Relaxed structures from a DFT study of Pd on Ti's site in TiO2 (P42/mnm)

They can include metastable forms and reference structures, such as a clean host or a free molecule. Learned potentials proposed many of the starting structures, and made any amorphous part.

A periodic cell (O96PdTi47, charge -2, net moment 2 μB), relaxed in HSE06:
144
Lattice="0 9.1924 8.8595 9.1924 0 -8.8595 0 9.1924 -8.8595" pbc="T T T"
O 7.777 7.777 -14.758
O 8.308 5.498 -13.293
Ti 6.936 6.906 -13.301
O 5.498 8.309 -13.294
O 8.298 10.088 -13.25
Ti 9.148 4.537 -11.813
O 7.785 7.783 -11.804
Ti 4.551 9.131 -11.812
Ti 9.177 9.194 -11.845
O 6.004 10.604 -11.805
O 7.783 12.384 -11.804
Ti 6.946 11.457 -10.36
O 8.298 5.487 -10.328
Ti 6.853 6.865 -10.338
O 5.487 8.296 -10.329
O 3.709 10.083 -10.341
O 8.294 10.088 -10.326
O 5.492 12.896 -10.339
O 8.305 14.679 -10.342
O 7.788 3.176 -8.859
O 6.003 6.004 -8.859
O 3.172 7.793 -8.859
O 7.787 7.785 -8.858
Pd 0.001 9.191 -8.859
Ti 4.631 9.254 -8.859
O 5.993 10.596 -8.859
O 7.791 12.394 -8.859
Ti 4.638 13.739 -8.859
Ti 9.15 13.78 -8.859
Ti 6.912 2.289 -7.401
O 5.479 3.709 -7.378
O 3.707 5.481 -7.376
O 8.298 5.488 -7.39
Ti 2.272 6.927 -7.403
Ti 6.864 6.879 -7.38
O 5.487 8.297 -7.389
O 3.709 10.083 -7.377
O 8.295 10.088 -7.391
Ti 2.295 11.503 -7.4
Ti 6.943 11.458 -7.357
O 5.492 12.896 -7.379
O 8.305 14.679 -7.376
Ti 6.886 16.097 -7.4
O 8.22 0.97 -7.192
O 0.966 8.223 -7.187
O 5.957 1.425 -5.879
O 3.189 3.19 -5.906
O 7.766 3.235 -5.882
Ti 9.145 4.536 -5.905
Ti 4.579 4.633 -5.93
O 1.424 5.958 -5.876
O 6 6.001 -5.91
O 3.234 7.768 -5.88
O 7.785 7.783 -5.914
Ti 4.549 9.131 -5.905
Ti 0.012 9.232 -5.931
Ti 9.188 9.211 -5.874
O 1.416 10.61 -5.902
O 6.004 10.605 -5.914
O 3.202 12.393 -5.884
O 7.783 12.384 -5.914
Ti 4.618 13.826 -5.908
O 5.993 15.184 -5.886
O 8.299 10.089 -4.468
Ti 6.838 11.517 -4.463
Ti 2.352 2.325 -4.412
Ti 6.84 2.321 -4.394
O 5.491 3.703 -4.425
O 3.705 5.49 -4.428
O 8.309 5.499 -4.426
Ti 2.273 6.887 -4.395
Ti 6.94 6.912 -4.418
O 0.901 8.292 -4.389
O 5.499 8.31 -4.425
O 3.695 10.078 -4.435
Ti 2.346 11.512 -4.449
O 0.884 12.887 -4.435
O 5.491 12.895 -4.433
O 3.705 14.682 -4.431
O 3.202 3.2 -2.974
Ti 4.622 4.631 -2.952
O 5.993 5.992 -2.973
O 7.777 7.778 -2.961
Ti 4.645 9.223 -2.958
O 5.957 10.618 -2.98
O 3.189 12.383 -2.953
O 7.766 12.427 -2.976
Ti 0.048 13.817 -2.955
O 1.424 15.15 -2.983
O 3.234 16.96 -2.979
O 1.414 6.001 -2.945
O 3.194 7.781 -2.945
O 1.407 10.597 -2.939
Ti 4.564 13.812 -2.93
O 6 15.194 -2.948
O 8.22 10.163 -1.666
O 0.966 17.416 -1.672
Ti 2.291 2.304 -1.462
O 0.89 3.706 -1.484
O 3.704 5.493 -1.483
Ti 2.333 6.882 -1.501
Ti 6.882 6.9 -1.458
O 0.898 8.29 -1.46
O 5.488 8.305 -1.485
O 3.702 10.084 -1.469
Ti 2.252 11.458 -1.488
Ti 6.913 11.483 -1.456
O 0.892 12.894 -1.471
O 5.478 12.901 -1.48
O 3.706 14.673 -1.483
Ti 2.274 16.12 -1.455
O 1.486 1.486 0.001
O 3.216 3.218 0.001
Ti 0.032 4.662 0.001
O 1.408 5.987 0
O 5.976 5.978 0
O 7.707 7.707 0
O 3.207 7.786 0
Ti 0.006 9.098 0
Ti 4.551 9.19 0.001
O 1.407 10.6 0
O 6.01 10.595 0
O 3.192 12.385 0.002
Ti 4.559 13.716 0
O 1.398 15.207 0.001
O 0.89 3.706 1.484
O 3.704 5.493 1.484
Ti 2.329 6.883 1.502
O 0.899 8.29 1.46
O 5.488 8.306 1.486
O 3.702 10.085 1.469
Ti 2.261 11.47 1.486
O 0.893 12.895 1.472
O 1.415 6.002 2.946
O 3.194 7.781 2.945
O 1.407 10.597 2.939
Ti 4.643 9.223 2.959
Ti 0.047 13.817 2.957
Ti 2.27 6.891 4.397
O 0.902 8.292 4.39
O 3.695 10.078 4.435
O 0.885 12.887 4.436
Ti 0.011 9.232 5.932
O 1.416 10.61 5.903

A periodic cell (O96PdTi47, charge -1, net moment 1 μB), relaxed in HSE06:
144
Lattice="0 9.1924 8.8595 9.1924 0 -8.8595 0 9.1924 -8.8595" pbc="T T T"
O 7.774 7.78 -14.76
Ti 9.175 9.197 -14.814
O 5.489 8.305 -13.288
O 8.298 10.093 -13.274
Ti 6.946 11.517 -13.284
Ti 9.146 4.529 -11.81
O 7.787 7.789 -11.808
Ti 9.148 9.129 -11.834
Ti 4.638 9.226 -11.814
O 6.003 10.597 -11.813
O 7.784 12.381 -11.813
O 8.295 5.485 -10.331
Ti 6.829 6.858 -10.339
O 5.484 8.299 -10.334
O 3.717 10.096 -10.339
O 8.296 10.09 -10.334
Ti 6.964 11.467 -10.346
O 5.492 12.898 -10.344
O 8.296 14.674 -10.339
Pd 9.191 0.003 -8.859
O 7.79 3.185 -8.86
O 6 6.006 -8.86
O 3.178 7.797 -8.859
O 7.788 7.789 -8.856
Ti 4.599 9.24 -8.857
O 6 10.597 -8.858
O 7.788 12.386 -8.86
Ti 4.64 13.748 -8.86
Ti 9.15 13.796 -8.86
Ti 6.899 2.353 -7.397
O 5.491 3.707 -7.388
O 3.698 5.492 -7.386
O 8.301 5.492 -7.387
Ti 2.273 6.858 -7.398
Ti 6.892 6.913 -7.382
O 5.485 8.3 -7.385
O 3.713 10.091 -7.379
O 8.294 10.088 -7.385
Ti 6.926 11.422 -7.37
Ti 2.296 11.518 -7.396
O 5.489 12.895 -7.374
O 8.291 14.67 -7.379
Ti 6.87 16.1 -7.397
O 8.275 0.921 -7.313
O 0.912 8.278 -7.312
O 5.994 1.409 -5.902
O 3.19 3.192 -5.914
O 7.785 3.201 -5.903
Ti 4.623 4.649 -5.887
O 1.404 5.997 -5.903
O 5.998 6.003 -5.916
O 3.196 7.787 -5.902
O 7.786 7.786 -5.911
Ti 4.54 9.125 -5.909
O 1.415 10.608 -5.902
O 6.006 10.601 -5.905
O 3.203 12.396 -5.881
O 7.789 12.384 -5.906
Ti 4.603 13.764 -5.907
Ti 9.153 13.752 -5.902
O 5.99 15.182 -5.881
O 3.707 0.898 -4.429
Ti 2.352 2.331 -4.413
O 5.496 3.71 -4.441
O 3.701 5.491 -4.441
O 8.307 5.498 -4.43
Ti 2.241 6.868 -4.424
Ti 6.954 6.915 -4.419
O 0.891 8.291 -4.414
O 5.489 8.304 -4.429
O 3.696 10.08 -4.429
O 8.295 10.088 -4.444
Ti 6.864 11.435 -4.432
Ti 2.304 11.454 -4.443
O 0.89 12.898 -4.43
O 5.485 12.891 -4.419
O 3.703 14.686 -4.418
O 8.296 14.679 -4.43
Ti 6.887 16.059 -4.448
O 3.205 3.205 -2.978
Ti 4.641 4.614 -2.954
O 1.409 6.005 -2.953
O 5.991 5.991 -2.976
O 3.192 7.787 -2.952
O 7.779 7.779 -2.957
Ti 4.584 9.146 -2.956
O 5.992 10.6 -2.956
O 7.785 12.391 -2.956
Ti 4.538 13.75 -2.969
O 1.407 15.189 -2.958
O 3.196 16.981 -2.956
O 1.408 10.601 -2.948
O 3.191 12.387 -2.947
Ti 0.071 13.84 -2.949
O 6.001 15.195 -2.945
Ti 2.295 2.319 -1.461
O 0.897 3.716 -1.482
O 3.7 5.493 -1.487
Ti 2.325 6.846 -1.489
Ti 6.874 6.899 -1.464
O 0.89 8.296 -1.471
O 5.478 8.296 -1.483
O 3.699 10.083 -1.471
O 8.273 10.111 -1.545
Ti 2.238 11.449 -1.481
Ti 6.852 11.491 -1.458
O 0.891 12.898 -1.474
O 5.484 12.893 -1.471
O 3.7 14.685 -1.472
Ti 2.34 16.116 -1.461
O 0.917 17.474 -1.546
O 1.492 1.496 0
O 3.219 3.226 0.002
Ti 0.001 4.652 -0.001
O 1.406 5.998 0
O 5.969 5.975 -0.001
O 7.699 7.703 0.001
O 3.195 7.786 0.001
Ti 0.016 9.116 0.001
Ti 4.551 9.209 0.002
O 1.405 10.6 -0.001
O 6.006 10.595 0
O 3.192 12.39 0.004
Ti 4.554 13.752 0.001
O 1.396 15.206 0.001
O 0.899 3.717 1.483
O 3.702 5.495 1.488
Ti 2.357 6.878 1.489
O 0.896 8.301 1.473
O 5.479 8.298 1.483
O 3.705 10.088 1.472
Ti 2.282 11.518 1.488
O 0.891 12.898 1.475
O 1.404 10.599 2.944
Ti 0.046 4.618 2.959
O 1.407 6.002 2.953
O 3.189 7.785 2.953
Ti 0.049 9.216 2.979
Ti 4.66 9.246 2.954
Ti 2.329 6.939 4.425
O 0.903 8.303 4.415
O 0.889 12.897 4.43
O 1.415 10.612 5.904
Ti 0.023 9.233 5.954

A periodic cell (O96PdTi47, charge +1, net moment 1 μB), relaxed in HSE06:
144
Lattice="0 9.1924 8.8595 9.1924 0 -8.8595 0 9.1924 -8.8595" pbc="T T T"
O 7.786 7.791 -14.749
Ti 9.134 9.158 -14.744
Ti 6.953 6.876 -13.293
O 8.306 10.084 -13.284
Ti 9.127 4.511 -11.816
O 7.781 7.781 -11.811
Ti 4.586 9.158 -11.807
O 6.002 10.599 -11.808
O 7.788 12.386 -11.807
Ti 9.161 13.748 -11.813
Ti 6.91 6.949 -10.357
Ti 6.889 11.459 -10.352
O 8.299 5.488 -10.333
O 5.487 8.295 -10.339
O 3.704 10.087 -10.333
O 8.299 10.089 -10.342
O 5.485 12.897 -10.339
O 8.299 14.679 -10.335
O 7.789 3.185 -8.855
O 6 5.991 -8.852
O 3.18 7.784 -8.87
O 7.786 7.789 -8.863
Ti 4.592 9.275 -8.863
O 5.997 10.601 -8.869
O 7.787 12.389 -8.862
Ti 4.554 13.685 -8.871
Ti 9.145 13.839 -8.866
Ti 4.675 4.529 -8.828
O 8.298 0.898 -7.359
Ti 6.962 2.353 -7.395
O 5.495 3.699 -7.371
O 3.712 5.48 -7.381
O 8.301 5.492 -7.385
Ti 2.32 6.945 -7.415
Ti 6.854 6.867 -7.403
O 5.489 8.296 -7.383
O 3.7 10.083 -7.386
O 8.296 10.089 -7.396
Ti 2.234 11.435 -7.358
Ti 6.918 11.556 -7.378
O 5.479 12.904 -7.394
O 8.3 14.682 -7.384
Ti 6.838 16.034 -7.401
O 0.902 8.292 -7.343
Ti 9.183 9.191 -6.022
O 6.006 1.4 -5.895
O 3.194 3.191 -5.892
O 7.789 3.186 -5.903
Ti 4.519 4.624 -5.905
O 1.405 5.999 -5.901
O 6.009 6.005 -5.897
O 3.194 7.786 -5.911
O 7.793 7.791 -5.906
Ti 4.609 9.136 -5.911
O 1.408 10.605 -5.9
O 5.991 10.61 -5.913
O 3.191 12.388 -5.905
O 7.772 12.391 -5.915
Ti 4.526 13.844 -5.921
O 5.997 15.193 -5.908
Ti 2.363 2.267 -4.454
Ti 6.952 6.876 -4.471
O 8.274 10.113 -4.475
Ti 6.79 11.497 -4.46
O 3.699 0.893 -4.424
Ti 6.841 2.322 -4.45
O 5.49 3.707 -4.42
O 3.703 5.491 -4.427
O 8.299 5.495 -4.425
Ti 2.245 6.868 -4.428
O 0.894 8.3 -4.428
O 5.495 8.304 -4.429
O 3.701 10.087 -4.431
Ti 2.362 11.49 -4.44
O 0.899 12.907 -4.424
O 5.482 12.901 -4.44
O 3.71 14.681 -4.422
O 8.296 14.681 -4.43
O 5.479 17.486 -4.423
Ti 9.085 9.311 -3.086
O 3.173 3.183 -2.956
Ti 4.655 4.648 -2.952
O 1.413 6.008 -2.955
O 6.002 6.011 -2.954
O 3.192 7.788 -2.954
Ti 4.554 9.142 -2.958
Ti 0.061 9.263 -2.981
O 1.407 10.601 -2.951
O 6.002 10.601 -2.96
O 3.201 12.385 -2.95
O 7.784 12.382 -2.956
Ti 4.656 13.818 -2.998
O 7.824 7.799 -2.936
O 1.397 15.219 -2.935
O 6.001 15.182 -2.948
O 3.171 16.989 -2.931
Ti 2.277 2.341 -1.528
O 0.89 3.703 -1.481
O 3.704 5.486 -1.479
Ti 2.298 6.839 -1.489
Ti 6.868 6.954 -1.484
O 0.892 8.303 -1.479
O 5.488 8.302 -1.485
O 3.706 10.089 -1.475
O 8.286 10.092 -1.51
Ti 6.857 11.455 -1.468
Ti 2.313 11.564 -1.481
O 0.903 12.902 -1.48
O 5.499 12.884 -1.473
O 3.729 14.654 -1.475
Ti 2.425 15.926 -1.472
O 0.89 17.491 -1.461
Ti 0.002 9.169 -0.068
O 1.387 1.397 0.009
O 3.18 3.183 -0.005
Ti 0 4.669 -0.002
O 1.406 6.003 -0.003
O 6.018 6.025 -0.002
O 3.192 7.79 0.005
O 7.79 7.801 0.003
Pd 9.185 9.193 0.005
Ti 4.562 9.253 0.005
O 1.404 10.601 0.001
O 6.006 10.596 0.003
O 3.198 12.384 0.002
O 1.407 15.201 -0.009
O 0.897 3.71 1.483
O 3.696 5.495 1.469
Ti 2.364 6.947 1.478
O 0.893 8.301 1.461
O 5.483 8.299 1.485
O 3.706 10.09 1.475
Ti 2.244 11.466 1.45
O 0.897 12.896 1.479
Ti 0.077 4.607 2.95
Ti 4.665 9.182 2.949
O 1.403 10.593 2.946
O 1.401 6.012 2.965
O 3.181 7.792 2.957
Ti 0.055 13.77 2.955
Ti 2.204 6.963 4.449
O 0.877 8.319 4.422
O 0.881 12.885 4.429
O 1.395 10.563 5.929

A periodic cell (O96PdTi47, charge +2, net moment 2 μB), relaxed in HSE06:
144
Lattice="0 9.1924 8.8595 9.1924 0 -8.8595 0 9.1924 -8.8595" pbc="T T T"
Pd 9.187 9.189 -17.701
O 7.79 7.787 -14.743
Ti 9.137 9.14 -14.731
Ti 6.95 6.869 -13.291
O 8.301 10.087 -13.288
Ti 9.151 4.535 -11.827
O 7.777 7.78 -11.812
Ti 4.545 9.149 -11.84
O 6.002 10.606 -11.814
O 7.785 12.389 -11.808
Ti 9.146 13.774 -11.842
Ti 6.897 6.946 -10.374
Ti 6.882 11.491 -10.388
O 8.299 5.487 -10.334
O 5.488 8.299 -10.335
O 3.704 10.094 -10.33
O 8.3 10.089 -10.348
O 5.482 12.9 -10.342
O 8.295 14.684 -10.333
O 7.787 3.179 -8.868
O 3.177 7.789 -8.868
O 7.788 7.79 -8.862
Ti 9.191 9.192 -8.945
Ti 4.632 9.265 -8.881
O 6 10.606 -8.863
O 7.786 12.391 -8.86
Ti 9.176 13.843 -8.878
Ti 4.623 4.626 -8.775
O 5.992 5.995 -8.85
O 1.389 10.583 -8.839
O 7.794 16.991 -8.842
O 8.299 0.896 -7.353
Ti 6.948 2.329 -7.433
O 5.487 3.708 -7.376
O 3.706 5.489 -7.374
O 8.296 5.493 -7.388
Ti 6.926 6.863 -7.421
Ti 2.326 6.95 -7.433
O 0.894 8.301 -7.354
O 5.49 8.3 -7.383
O 3.706 10.084 -7.379
O 8.297 10.091 -7.414
Ti 6.935 11.552 -7.416
O 5.484 12.899 -7.393
O 8.3 14.675 -7.376
Ti 6.835 16.039 -7.397
Ti 2.249 11.426 -7.35
Ti 4.588 13.782 -5.965
O 6.001 1.401 -5.9
O 3.193 3.189 -5.881
O 7.786 3.187 -5.91
Ti 4.578 4.581 -5.871
O 1.399 6.002 -5.899
O 6.01 6.007 -5.885
O 3.186 7.787 -5.908
O 7.793 7.791 -5.911
Ti 4.619 9.147 -5.946
O 1.412 10.601 -5.894
O 5.998 10.601 -5.902
O 3.197 12.386 -5.9
O 7.778 12.38 -5.909
O 5.996 15.186 -5.903
Ti 2.341 2.301 -4.474
Ti 6.848 2.265 -4.468
Ti 2.261 6.85 -4.468
Ti 6.911 6.887 -4.499
O 8.294 10.092 -4.483
Ti 6.832 11.454 -4.473
O 5.487 3.708 -4.426
O 3.706 5.488 -4.428
O 8.296 5.507 -4.42
O 0.892 8.303 -4.427
O 5.502 8.3 -4.425
O 3.706 10.092 -4.421
Ti 2.361 11.475 -4.443
O 0.89 12.907 -4.427
O 5.489 12.896 -4.43
O 3.702 14.684 -4.432
O 8.289 14.672 -4.421
O 5.473 17.488 -4.426
Ti 9.189 9.191 -3.192
O 3.169 3.173 -2.956
O 1.412 6.004 -2.955
O 6.008 6.014 -2.95
Ti 4.564 9.154 -2.97
Ti 0.068 9.264 -2.979
O 3.198 12.398 -2.951
Ti 4.628 13.824 -3.031
Ti 4.649 4.652 -2.948
O 3.194 7.787 -2.949
O 7.838 7.842 -2.884
O 1.405 10.604 -2.949
O 6.024 10.59 -2.942
O 7.797 12.363 -2.929
O 1.395 15.219 -2.941
O 5.991 15.186 -2.945
O 3.17 16.991 -2.93
Ti 2.305 2.315 -1.527
O 0.897 3.707 -1.473
O 3.704 5.485 -1.482
Ti 2.293 6.879 -1.527
Ti 6.871 6.926 -1.48
O 0.894 8.303 -1.489
O 5.487 8.299 -1.476
O 3.714 10.096 -1.476
O 8.295 10.084 -1.46
Ti 2.307 11.59 -1.485
Ti 6.746 11.618 -1.496
O 0.903 12.909 -1.476
O 5.469 12.911 -1.477
O 3.716 14.665 -1.477
Ti 2.426 15.946 -1.497
O 0.889 17.49 -1.461
O 3.181 3.184 0.003
Ti 4.517 4.518 -0.028
Ti 0.036 4.662 -0.034
O 1.411 6.003 -0.004
O 6.019 6.024 0.005
O 3.195 7.789 0
Ti 4.577 9.245 -0.029
O 1.404 10.601 -0.003
O 6.012 10.598 -0.006
O 3.192 12.391 0.005
O 1.401 15.209 -0.006
Ti 2.357 6.936 1.443
O 0.897 8.299 1.445
Ti 2.276 11.449 1.431
O 0.894 3.704 1.484
O 3.705 5.485 1.468
O 5.485 8.297 1.489
O 3.703 10.092 1.473
O 0.898 12.897 1.48
Ti 0.009 9.204 2.803
Ti 0.031 4.546 2.935
O 3.186 7.78 2.95
Ti 4.636 9.16 2.934
O 1.4 10.592 2.943
Ti 0.034 13.761 2.923
O 1.407 6 2.956
Ti 2.261 6.837 4.386
O 0.898 8.295 4.378
O 3.681 10.081 4.439
O 0.885 12.876 4.434
O 1.354 10.548 5.98

A periodic cell (O96PdTi47, charge +1, net moment 1 μB), relaxed in HSE06:
144
Lattice="0 9.1924 8.8595 9.1924 0 -8.8595 0 9.1924 -8.8595" pbc="T T T"
O 7.789 7.787 -14.754
Ti 9.155 9.134 -14.749
Ti 6.872 6.952 -13.3
O 8.298 10.087 -13.292
Ti 6.866 11.438 -13.291
Ti 9.157 4.594 -11.807
O 7.779 7.782 -11.816
Ti 4.507 9.129 -11.819
O 6.006 10.605 -11.819
O 7.786 12.385 -11.819
Ti 9.137 13.748 -11.819
Ti 6.946 6.918 -10.363
Ti 6.837 11.49 -10.35
O 8.293 5.488 -10.344
O 5.487 8.299 -10.338
O 3.7 10.083 -10.346
O 8.301 10.085 -10.343
O 5.484 12.896 -10.344
O 8.3 14.681 -10.35
O 7.782 3.181 -8.874
O 5.989 6 -8.856
O 3.183 7.789 -8.859
O 7.788 7.786 -8.868
Ti 4.666 9.191 -8.862
Ti 9.172 9.2 -8.932
O 1.395 10.58 -8.856
O 6.001 10.599 -8.867
O 7.789 12.384 -8.859
O 7.8 16.982 -8.862
Pd 9.191 18.378 -8.86
Ti 4.532 4.68 -8.834
Ti 6.943 2.319 -7.418
O 5.478 3.712 -7.386
O 3.697 5.496 -7.376
O 8.295 5.49 -7.388
Ti 6.873 6.854 -7.409
Ti 2.352 6.963 -7.396
O 0.897 8.299 -7.363
O 5.491 8.302 -7.39
O 3.708 10.089 -7.381
O 8.299 10.086 -7.403
Ti 2.243 11.426 -7.364
Ti 6.946 11.558 -7.384
O 5.494 12.889 -7.395
O 8.298 14.675 -7.379
Ti 6.841 16.031 -7.407
O 8.291 0.903 -7.347
Ti 9.189 9.183 -6.026
O 5.997 1.405 -5.906
O 3.189 3.194 -5.897
O 7.784 3.195 -5.916
Ti 4.621 4.518 -5.91
Ti 9.136 4.607 -5.912
O 1.398 6.007 -5.9
O 6.004 6.009 -5.902
O 3.184 7.789 -5.907
O 7.789 7.794 -5.911
Ti 4.61 9.271 -5.912
O 1.411 10.601 -5.905
O 6.01 10.594 -5.9
O 3.195 12.384 -5.91
O 7.79 12.374 -5.907
Ti 4.648 13.717 -5.926
Ti 9.184 13.859 -5.913
O 5.999 15.19 -5.913
Ti 2.323 6.844 -4.451
Ti 6.869 6.95 -4.478
Ti 2.302 15.982 -4.461
O 5.489 3.703 -4.432
O 3.705 5.49 -4.425
O 8.303 5.496 -4.434
O 0.89 8.307 -4.429
O 5.493 8.3 -4.43
O 3.713 10.092 -4.429
O 8.318 10.07 -4.442
Ti 6.965 11.4 -4.412
Ti 2.294 11.553 -4.446
O 0.893 12.894 -4.436
O 5.487 12.903 -4.427
O 3.706 14.675 -4.444
O 8.292 14.673 -4.428
O 5.487 17.489 -4.436
O 3.181 3.175 -2.96
Ti 4.644 4.653 -2.958
O 1.404 6.002 -2.954
O 6.01 6.003 -2.959
O 3.192 7.789 -2.953
Ti 4.552 9.166 -2.955
Ti 0.069 9.254 -2.986
O 1.406 10.6 -2.956
O 3.191 12.394 -2.955
Ti 4.625 13.849 -3.003
O 1.407 15.195 -2.965
O 5.987 15.194 -2.953
O 3.187 16.977 -2.962
O 7.797 7.825 -2.94
O 6.025 10.59 -2.939
O 7.795 12.364 -2.936
Ti 2.339 2.279 -1.534
O 0.893 3.705 -1.478
O 3.703 5.486 -1.484
Ti 2.265 6.891 -1.492
Ti 6.952 6.87 -1.491
O 0.895 8.3 -1.487
O 5.485 8.3 -1.48
O 3.709 10.096 -1.485
O 8.297 10.083 -1.465
Ti 2.369 11.512 -1.487
Ti 6.732 11.619 -1.476
O 0.896 12.899 -1.479
O 5.46 12.922 -1.48
O 3.69 14.692 -1.478
Ti 2.26 16.05 -1.469
O 0.898 17.479 -1.514
O 3.182 3.181 -0.01
Ti 0.081 4.59 -0.006
Ti 4.491 4.555 -0.017
O 1.407 5.997 -0.015
O 6.023 6.018 -0.006
O 3.194 7.787 -0.008
Ti 4.645 9.145 -0.01
O 1.407 10.597 -0.004
O 6.007 10.599 -0.014
O 3.19 12.391 -0.003
Ti 0.058 13.754 0.004
O 1.401 15.199 -0.002
Ti 2.277 11.437 1.445
O 0.889 3.701 1.469
O 3.71 5.48 1.461
Ti 2.361 6.918 1.481
O 0.895 8.297 1.459
O 5.488 8.3 1.47
O 3.702 10.09 1.474
O 0.896 12.899 1.471
O 1.416 5.992 2.942
O 3.197 7.773 2.939
O 1.399 10.596 2.941
Ti 4.577 9.246 2.953
O 0.918 8.274 4.38
O 3.691 10.074 4.424
Ti 2.259 11.555 4.4
O 0.891 12.892 4.429
Ti 0.115 9.084 5.769
O 1.369 10.589 5.923

A periodic cell (O96PdTi47), relaxed in HSE06:
144
Lattice="0 9.1924 8.8595 9.1924 0 -8.8595 0 9.1924 -8.8595" pbc="T T T"
O 7.785 7.787 -14.755
Ti 9.134 9.16 -14.767
Ti 6.937 6.869 -13.294
O 8.299 10.087 -13.285
Ti 9.142 4.524 -11.816
O 7.784 7.785 -11.814
Ti 4.543 9.121 -11.817
O 6.007 10.606 -11.815
O 7.789 12.387 -11.816
Ti 9.168 13.74 -11.816
Ti 6.89 11.428 -10.35
O 8.298 5.489 -10.338
Ti 6.913 6.96 -10.345
O 5.487 8.3 -10.342
O 3.704 10.087 -10.342
O 8.299 10.089 -10.34
O 5.489 12.901 -10.336
O 8.3 14.683 -10.341
O 7.786 3.188 -8.864
Ti 9.19 4.659 -8.868
O 5.997 6.003 -8.861
O 3.182 7.791 -8.864
O 7.786 7.79 -8.868
Ti 4.59 9.261 -8.866
O 5.998 10.597 -8.87
O 7.79 12.388 -8.859
Ti 4.607 13.743 -8.863
Ti 9.142 13.822 -8.859
Ti 6.932 2.367 -7.402
O 5.487 3.707 -7.389
O 3.703 5.491 -7.385
O 8.298 5.49 -7.393
Ti 6.844 6.845 -7.394
Ti 2.351 6.949 -7.402
O 5.487 8.3 -7.386
O 3.704 10.087 -7.388
O 8.297 10.087 -7.387
Ti 2.233 11.432 -7.362
Ti 6.954 11.529 -7.373
O 5.486 12.897 -7.392
O 8.299 14.681 -7.386
Ti 6.827 16.044 -7.388
O 8.29 0.909 -7.345
O 0.905 8.294 -7.344
O 6 1.406 -5.903
O 3.193 3.195 -5.91
O 7.787 3.196 -5.91
Ti 4.543 4.577 -5.903
O 1.403 6.002 -5.902
O 6.003 6.003 -5.914
O 3.193 7.789 -5.909
O 7.788 7.788 -5.91
Ti 4.642 9.173 -5.914
Ti 9.138 9.183 -5.909
O 1.409 10.602 -5.905
O 5.999 10.6 -5.91
O 3.192 12.383 -5.908
O 7.782 12.384 -5.914
Ti 4.54 13.773 -5.913
O 6.002 15.195 -5.911
Ti 2.341 2.276 -4.431
Ti 6.866 2.289 -4.43
O 5.489 3.706 -4.433
O 3.705 5.49 -4.434
O 8.297 5.491 -4.433
Ti 2.269 6.889 -4.43
Ti 6.943 6.867 -4.448
O 0.894 8.3 -4.425
O 5.487 8.302 -4.435
O 3.702 10.089 -4.432
O 8.298 10.086 -4.443
Ti 2.355 11.464 -4.421
Ti 6.843 11.496 -4.437
O 0.891 12.899 -4.434
O 5.487 12.896 -4.433
O 3.703 14.68 -4.435
O 8.297 14.683 -4.432
O 5.485 17.493 -4.434
O 3.187 3.188 -2.958
Ti 4.655 4.647 -2.953
O 1.412 6.007 -2.956
O 6.002 6.002 -2.959
O 3.194 7.789 -2.957
O 7.783 7.786 -2.964
Ti 4.575 9.142 -2.954
Ti 0.048 9.238 -2.96
O 1.406 10.598 -2.956
O 5.999 10.602 -2.96
O 3.189 12.384 -2.955
O 7.787 12.385 -2.961
Ti 4.623 13.85 -2.96
O 1.405 15.195 -2.96
O 5.997 15.193 -2.956
O 3.19 16.982 -2.962
Ti 2.322 2.363 -1.489
O 0.892 3.706 -1.485
O 3.705 5.491 -1.48
Ti 2.289 6.836 -1.491
Ti 6.928 6.969 -1.494
O 0.894 8.302 -1.477
O 5.489 8.303 -1.486
O 3.704 10.087 -1.477
O 8.284 10.095 -1.521
Ti 6.838 11.463 -1.463
Ti 2.313 11.556 -1.471
O 0.894 12.899 -1.482
O 5.486 12.898 -1.479
O 3.702 14.683 -1.482
Ti 2.256 16.044 -1.463
O 0.898 17.48 -1.523
O 1.395 1.398 -0.002
O 3.181 3.185 -0.011
O 1.404 5.999 -0.01
O 6.011 6.016 -0.001
O 3.195 7.79 0
O 7.794 7.798 -0.006
Ti 0.022 9.153 -0.005
Ti 4.55 9.224 -0.003
Pd 9.191 9.193 -0.004
O 1.404 10.601 -0.001
O 6.004 10.599 -0.004
O 3.19 12.39 -0.007
Ti 4.594 13.779 -0.002
O 1.402 15.202 -0.004
O 0.892 3.705 1.477
O 3.702 5.488 1.472
Ti 2.352 6.938 1.486
O 0.892 8.3 1.467
O 5.487 8.302 1.479
O 3.703 10.09 1.469
Ti 2.241 11.451 1.476
O 0.894 12.9 1.475
Ti 0.046 4.575 2.948
O 1.404 6.002 2.949
O 3.188 7.786 2.946
O 1.406 10.599 2.945
Ti 4.662 9.203 2.952
Ti 0.067 13.802 2.95
Ti 2.245 6.899 4.421
O 0.892 8.299 4.418
O 3.702 10.088 4.426
O 0.891 12.898 4.424
Ti 0.034 9.252 5.899
O 1.406 10.602 5.891
